1. HfTiInN (P-3m1): DFT (PBEsol) resistivity at 300 K 31.8 μΩ cm
2. Ca2AgGa (Fm-3m): r2SCAN meta-GGA resistivity at 300 K 18.5 μΩ cm